Computed values

Formula & Space group & Case & Method & Remark & Result \\
\hline
amorphous-phase InGaZnO$_{4}$ & - & O atom (bonded to 2 In, 1 Ga and 1 Zn; 3.82 Å from the defect) at an O vacancy (charge 0; the missing O was bonded to 2 In, 1 Ga and 1 Zn; nearest metals In at 2.1 Å, Zn at 2.2 Å, In at 2.3 Å, Ga at 2.4 Å and Zn at 3.3 Å) & DFT (r2SCAN) & not checked against measurements; a learned potential made the glass; with the core hole its sign may differ & initial-state O 1s core-level shift (CLS) from the mean O binding energy in the defect-free film 0.68 eV; change in the atom's initial-state O 1s binding energy on introducing the defect 0.07 eV \\
c-[C(CH)CCHCHCH]* → CHCCHCHCHC* on Pt(111) & - & - & optB88-vdW//rev-vdW-DF2 & not checked against measurements & reaction energy at infinite separation of the adsorbed species -0.55 eV \\
the gas-phase dissociative ionization e⁻ + SiMe2(OSiMe3) → SiMe2⁺ + OSiMe3 + 2 e⁻ & - & - & r2SCAN-D4//ωB97X-D3(BJ) & not checked against measurements & thermochemical threshold at 0 K 12.15 eV \\
a-In–Ga–Zn–O with cation ratio In:Ga:Zn = 2:1:3 & - & O atom (bonded to 1 In and 3 Zn; 3.35 Å from the defect) at interstitial H (charge +1; as a hydroxyl; nearest metals Zn at 2.3 Å, In at 2.3 Å, Zn at 2.4 Å, Ga at 2.7 Å and Zn at 3.0 Å) & DFT (r2SCAN) & not checked against measurements; a learned potential made the glass; without the cell's charged background, about 0.2 eV higher per unit of positive charge; with the core hole its sign may differ & initial-state O 1s core-level shift (CLS) from the mean O binding energy in the defect-free film 0.13 eV; change in the atom's initial-state O 1s binding energy on introducing the defect 0.14 eV \\
CHCHCHCCH(a) → CHCCHCHC(a) + H(a) on the Ru(10$\bar{1}$1) facet & - & - & harmonic transition-state theory on optB88-vdW//rev-vdW-DF2 & the same calculation in rev-vdW-DF2 missed its lab check on barriers & decadic logarithm of the forward rate coefficient in s⁻¹ at 200 °C 10.2; decadic logarithm of the forward rate coefficient in s⁻¹ at 300 °C 10.8; decadic logarithm of the forward rate coefficient in s⁻¹ at 400 °C 11.2; log10 of the reverse rate constant in s⁻¹ at 300 °C, per site at unit coverages 6.9 \\
Cl occupying the oxygen site in amorphous 4:1:1 In-Ga-Zn oxide & - & site average, E$_{F}$ at the conduction-band edge, referenced to ½Cl$_{2}$ and ½O$_{2}$ & DFT (r2SCAN) & a learned potential made the glass; not checked against measurements; some sites trap no further electrons & charged-state formation energy (q = +1) 1.47 eV \\
single Ru adatom on a 1-ML pseudomorphic Ag overlayer on W(110) & - & - & RPBE & not checked against measurements; the clean slab's structure differs between functionals; the added element's arrangement is assumed & activation energy for adatom hopping along the easiest direction 0.231 eV; adatom–surface atom exchange barrier, E$_{ex}$ 0.440 eV \\
the gas-phase reaction ZnMeCl → ZnMe + Cl & - & - & a collision-limit estimate on CCSD(T)//PBE0-D3(BJ) & not checked against measurements & common logarithm of an upper bound on the high-pressure-limit rate constant in s⁻¹ at 200 °C -34.1; common logarithm of an upper bound on the high-pressure-limit rate constant in s⁻¹ at 300 °C -25.2; common logarithm of an upper bound on the high-pressure-limit rate constant in s⁻¹ at 400 °C -19.0 \\
bare Mo(110) & - & O atom (bonded to Mo, and to 3 Mo of the surface) of intact adsorbed MoO2Cl2, coverage 0.89 per nm² & r2SCAN on r2SCAN+rVV10 geometries & partly dissociated, with a bond stretched by over 18%; at best metastable, as a reacted form is lower & ground-state partial charge on O from Bader analysis -1.15 e; Bader atomic charge q(O) in the core-hole final state, hole charge counted -0.80 e; screening electrons gained by the adsorbate with the core hole (Bader count, which overstates charge transfer) 0.76 \\
the gas-phase dissociative electron attachment e⁻ + AcOH → CH2C(O)OH⁻ + H & - & parent molecule: acetic acid & PBE0-D3(BJ)//ωB97X-D3(BJ) & not checked against measurements & thermochemical threshold at 0 K 2.40 eV \\
gaseous ZrCl4(NMe3) & - & name: tetrachloro(trimethylamine)zirconium & ωB97X-D3(BJ) & - & Zr–Cl distance (center to ligand) 2.352 Å; Zr–N separation 2.470 Å; narrowest Cl–Zr–Cl angle 96 degrees; largest Cl–Zr–Cl bond angle 119 degrees; smallest Cl–Zr–N valence angle 84 degrees; largest chlorine–zirconium–nitrogen bond angle 180 degrees \\
a-In–Ga–Zn–O with cation ratio In:Ga:Zn = 5:1:6 & - & O atom (bonded to 4 In; 3.10 Å from the defect) at an O vacancy (charge +2; the missing O was bonded to 2 In and 1 Zn; nearest metals Zn at 2.1 Å, In at 2.4 Å, In at 2.4 Å, Zn at 3.0 Å and In at 3.3 Å) & DFT (r2SCAN) & such values missed their lab check; a learned potential made the glass; includes a lasting rearrangement of the glass & ¹⁷O NMR quadrupolar coupling parameter C_Q -2.18 MHz; quadrupole asymmetry parameter η 0.83 \\
the reaction Si2H6* + Cl* → SiH3SiH2* + HCl* on Si-terminated tetragonal MoSi2(112) & - & - & harmonic transition-state theory on RPBE//rev-vdW-DF2 & - & log10 k$_{fwd}$ (s⁻¹ per site, unit coverages) at 200 °C -4.3; log10 k$_{fwd}$ (s⁻¹ per site, unit coverages) at 300 °C -1.5; log10 k$_{fwd}$ (s⁻¹ per site, unit coverages) at 400 °C 0.6; log10 of the reverse rate constant in s⁻¹ at 300 °C, per site at unit coverages 3.0 \\
gas-phase dissociative electron attachment e⁻ + NEt → H2CN + CH3⁻ & - & parent molecule: ethylnitrene & r2SCAN-D4//ωB97X-D3(BJ) & not checked against measurements & thermochemical threshold at 0 K 1.00 eV \\
barium aluminum germanide Ba$_{3}$Al$_{2}$Ge$_{2}$ & Immm, #71 & crystal structure from r²SCAN, cell edges a, b, c in order of increasing length & DFT (r2SCAN) & - & (ρ₀λ)_a, constant mean free path 23.9 ×10⁻¹⁶ Ω m²; resistivity–mean free path product for transport along b, constant-λ approximation 43.5 ×10⁻¹⁶ Ω m²; (ρ₀λ)_c, constant mean free path 464 ×10⁻¹⁶ Ω m²; ρλ product (constant mean free path, from the direction-averaged conductivity) 44.8 ×10⁻¹⁶ Ω m² \\
reaction Ir(CH2CHCH2)3(g) → Ir(s) + 3 CH2CCH2(g) + 3/2 H2(g) & - & - & CCSD(T) with measured sublimation enthalpies & - & 298 K reaction enthalpy 3.56 eV \\
isolated system of one neutral rhodium atom and one neutral cesium atom & - & lowest electronic state found, relative to the separated-atom limit & scalar-relativistic PBE0 & not checked against measurements & interaction potential at an internuclear distance of 0.8 Å 680.2 eV; interaction potential at an internuclear distance of 0.9 Å 432.7 eV; interaction potential at an internuclear distance of 1 Å 273.3 eV; interaction potential at an internuclear distance of 1.1 Å 171.6 eV; interaction potential at an internuclear distance of 1.2 Å 107.6 eV; interaction potential at an internuclear distance of 1.3 Å 67.38 eV \\
amorphous HfO2 with 6.7 OH per nm² & - & reaction O-H* + Ta(NMe2)5 → O-Ta(NMe2)4* + HNMe2 (first ligand exchange), 1.19 nm² cell & transition-state theory on r2SCAN+rVV10 & this method missed its lab check on barriers; a barrierless path may exist; a more strongly bound state lies off this path; one patch of a glass that a learned potential made & log10(k/s⁻¹) from the adsorbed state at 100 °C 10.8; log10(k/s⁻¹) from the adsorbed state at 200 °C 11.0; log10(k/s⁻¹) from the adsorbed state at 300 °C 11.1; log10(k/s⁻¹) from the adsorbed state at 400 °C 11.2 \\
bare C54-TiSi2(001) & - & surface Ti atom (bonded to 8 Si, and to S of the adsorbate; level with the adsorbate-free surface's top heavy atom) beside intact adsorbed EtSH, coverage 0.64 per nm² & RPBE ΔSCF on r2SCAN+rVV10 geometries & its lab check passed, but had no case like this; the thin slab distorts; the surface is metastable, as it has a lower form; its calibration, in a metal, may not carry over & titanium 2p3/2 electron binding energy below the Fermi level after calibration against a single experimental peak 453.86 eV \\
Co-site Cl at the Σ11 symmetric tilt grain boundary with (113) boundary plane and [1$\bar{1}$0] tilt axis in fluorite CoSi$_{2}$ & - & one segregated atom for every 0.94 nm² of boundary & DFT (PBEsol) & not checked against measurements; the fracture surfaces are metastable & Rice-Wang strengthening energy per solute atom (positive = strengthening, negative = embrittling), solute left at its as-cleaved site -3.38 eV \\
bare monoclinic ZrO2(-111) & - & C atom (in C6H18N3Zr; bonded to 3 H and N; C-N 1.47 Å; one of 5 alike) of reacted Zr(NMe2)4 (split into C6H18N3Zr (on O and Zr) and C2H6N (on Zr)), coverage 0.75 per nm² & r2SCAN ΔSCF on r2SCAN+rVV10 geometries & its lab check passed, but had no case like this; other products may be lower & BE(C 1s) relative to E$_{vac}$ of the surface prior to adsorption (single-line experimental calibration) 290.56 eV \\
a-In–Ga–Zn–O with cation ratio In:Ga:Zn = 3:1:1 & - & H atom (neighbours In at 1.72 Å (which has 4 O), In at 2.18 Å (4 O); nearest O at 2.11 and 2.61 Å) at an O vacancy holding one H (charge 0; as H on metal; the missing O was bonded to 3 In and 1 Ga; nearest metals Ga at 1.6 Å, In at 2.3 Å, In at 2.5 Å, In at 3.6 Å and Ga at 3.8 Å) & HSE06 on r2SCAN geometries & not checked against measurements; a learned potential made the glass; it may ionize in a larger cell; this form is never the stable one in HSE06 & ¹H a$_{iso}$ 80.7 MHz; principal value of A(¹H) with the smallest magnitude 78.4 MHz; middle eigenvalue of the ¹H hyperfine matrix (ordered by magnitude) 79.0 MHz; principal ¹H hyperfine coupling constant of greatest magnitude 84.8 MHz \\
the gas-phase dissociation InH3(C2H4) → InH3 + C2H4 & - & - & B2GP-PLYP-D3(BJ)//ωB97X-D3(BJ) & not checked against measurements & bond cleavage energy at 0 K 0.35 eV \\
Lu+Ta co-substituted Hf$_{0.5}$Zr$_{0.5}$O$_{2}$ with the tetragonal P42/nmc structure (cation-site fractions: 12.5% Lu, 12.5% Ta) & - & zero pressure, one Hf$_{12}$Zr$_{12}$Lu$_{4}$Ta$_{4}$O$_{64}$ SQS & hybrid DFT (HSE06) & not checked against measurements & mean high-frequency relative permittivity 4.56 \\
gas-phase insertion reaction of SiCl$_{2}$ with HfF$_{4}$ giving Hf(SiCl$_{2}$F)F$_{3}$ & - & - & ωB97X-D3(BJ) & - & reaction entropy change ΔS at 298 K and a pressure of 1 bar -145.9 J/(mol K); zero-point energy correction to the reaction enthalpy 6.1 kJ mol⁻¹ \\
surface reaction SiClI$_{2}$(a) → SiI$_{2}$(a) + Cl(a) on the Si termination of TiSi(210) (unit cell axes b < c < a) & - & - & harmonic transition-state theory on r2SCAN+rVV10//rev-vdW-DF2 & the same calculation in rev-vdW-DF2 missed its lab check on barriers; only an estimate, as no saddle converged & decadic logarithm of the forward rate coefficient in s⁻¹ at 200 °C 10.8; decadic logarithm of the forward rate coefficient in s⁻¹ at 300 °C 11.2; decadic logarithm of the forward rate coefficient in s⁻¹ at 400 °C 11.5 \\
bare TiN(100) surface & - & reaction Ru(tmm)(CO)3 → Ru(tmm)(CO)2* + CO* (Ru(tmm)(CO)3 = tricarbonyl(trimethylenemethane)ruthenium) at a full inhibitor layer of methanethiol (bound by MeSH → CH3S* + ½ H2; 6.2 per nm²), 1.78 nm² surface unit cell, gas-phase pressure of 10 Pa & transition-state theory on rev-vdW-DF2//r2SCAN+rVV10 & not checked against measurements; from a constrained structure, not a true saddle; with estimated vibrations & log10 k$_{fwd}$ (k$_{fwd}$ in s⁻¹, adsorbed reactant) at 250 °C -4.3 \\
GaN (wurtzite), Mg content 8.33% and Si content 8.33% of cation sites & - & zero pressure, one Ga$_{40}$Mg$_{4}$Si$_{4}$N$_{48}$ SQS & DFT (LDA) & the same calculation in r2SCAN+rVV10 missed its lab check & basal-plane high-frequency permittivity ε$_{∞}$,11, 3 ∥ c 5.49; electronic dielectric constant along [0001] 5.67 \\
hafnium boride HfB$_{12}$ & Fm$\bar{3}$m, #225 & after r2SCAN structural relaxation & HSE06 + Boltzmann transport with a constant mean free path & the same calculation in r2SCAN missed its lab check & Hall carrier concentration n$_{H}$ at 295 K (from the magnitude of the mean R$_{H}$) 2.74 ×10²² cm⁻³; Hall mobility per nm of mean free path at 295 K 1.75 cm²/Vs \\
amorphous Ta$_{2}$O$_{5}$ with 4.7 OH/nm² & - & reaction [C4H9O3P]H* + Hf(NMe2)4 → [C4H9O3P]Hf(NMe2)3* + HNMe2 (Hf(NMe2)4 = tetrakis(dimethylamido)hafnium) at a full inhibitor layer of butylphosphonic acid (bound by BuPO3H2 + OH* → PC4H10O3* + H2O; 4.7 per nm²), simulation cell cross-section 1.27 nm² & HSE06-D3(BJ)//r2SCAN+rVV10 & not checked against measurements; an unconfirmed saddle; one patch of a glass that a learned potential made; the slab has a lower form & transition-state energy relative to the separated reactants 0.44 eV; activation energy E$_{a}$ referenced to the adsorbed state 1.16 eV \\
(0001) surface of β-Si$_{3}$N$_{4}$ bearing 6.0 NH$_{2}$ and 6.0 NH per square nanometer & - & band of the symmetric N-H stretch of hydrogen-bonded NH2 bonded to two Si (one mode per cell) at the reacting site after the step N-MoF5* + NH3 → N-MoF4(NH2)* + HF (earlier: MoF6 binds at N-H and loses F as HF; one surface proton had also moved), supercell cross-section 1.5 nm² & DFT (PBEsol) & such values missed their lab check in r2SCAN+rVV10; the product may have lower forms & band position (harmonic approximation) 2716 cm-1 \\
Mo substitution at W paired with a neighbouring H adatom, free-standing 2D 2H-WSe$_{2}$ & - & - & rev-vdW-DF2 & the same atoms are lower as another defect; a lower bound, as the guest's own compounds aren't counted; not checked against measurements & formation energy of the neutral defect in the W-rich limit, with Mo and H chemical potentials taken from bcc Mo and gaseous H$_{2}$ 1.44 eV; formation energy of the neutral defect in the Se-rich limit, with Mo and H chemical potentials taken from bcc Mo and gaseous H$_{2}$ -0.04 eV \\